Computed values

Formula & Case & Theory & Remark & Lowest single-hop E$_a$ (H$_2$ → metal–H + OH, q = 0) [eV] \\
\hline
molecule of H$_2$ occupying an interstice of a low-density amorphous InGaZnO$_4$ network (mass density 4.75 g/cm³) & averaged over void-adjacent sites & DD-PBE0 & a learned potential made the glass; not checked against measurements & 0.40 \\